[DLPNO-CCSD(T)/CBS//B3LYP-D4 plus ωB97M-V/SMD solvation] OH⁻-induced splitting of SiH2(GeH3)-GeH3 (SiGe model cluster) at its Si–Ge bond under aqueous conditions, 1 further explicit water, etchant at 1 mol/L, associative path (remark: this method missed its lab check; with so few waters the separated reactants lie too high, so the etchant seems too reactive): ΔG(separated reactants → reactant complex) at 25 °C = 26.7 kJ mol⁻¹, free energy of the Si–O bond-forming transition state TS1 relative to the isolated reactants at 25 °C = 44.6 kJ mol⁻¹, free-energy difference at 25 °C (first intermediate, an adduct, minus separated reactants) = -8.5 kJ mol⁻¹, Gibbs free energy of TS2 (Si–Ge bond cleavage) relative to the separated reactants at 25 °C = 14.6 kJ mol⁻¹, relative Gibbs energy ΔG of INT2 (bond cleaved, incoming group bound to the central atom, 25 °C, separated reactants as zero) = -16.2 kJ mol⁻¹, Gibbs free energy of TS3 (H transfer) relative to the separated reactants at 25 °C = -1.4 kJ mol⁻¹